DFT results

* Zn6SeTe5 (C2), (100) surface, 12.7 Å film: PW91 VBM depth below vacuum 5.2 eV